- wolframite-type magnesium tungstate, (001) plane strained biaxially by +0.8%: DD-r2SCANH calculated band gap 5.85 eV; vs measured: unstrained MgWO4 (wolframite, P2/c): band gap 4.06 eV (direct, optical absorption)
- NiTaSb (space group No. 194): r2SCAN+rVV10 calculated band gap 0.00 eV
- Au3Al (space group R-3m): r2SCAN+SOC calculated band gap 0.00 eV
- SnAgSb2 (space group No. 65): mBEEF calculated band gap 0.00 eV